optB88-vdW run on SnCu, film, in (10-10) orientation,, thickness ≈ 7 Å, Al substituted for the outermost Sn finished: density of states within about 0.2 eV of the Fermi level = 0.392 states/eV per atom
DFT-PBEsol run on CoPdGeSi in P21, (001) surface, 14.1 Å film finished: density of states within about 0.2 eV of the Fermi level = 0.475 states/eV per atom
DFT-r2SCAN run on Ru in Fm-3m finished: density of states within about 0.2 eV of the Fermi level = 1.069 states/eV per atom, mean Fermi velocity = 6.922 10⁵ m/s
DFT-PBEsol run on RuTi, film, in (110) orientation,, thickness ≈ 9 Å, Al substituted for the outermost Ti finished: density of states within about 0.2 eV of the Fermi level = 0.599 states/eV per atom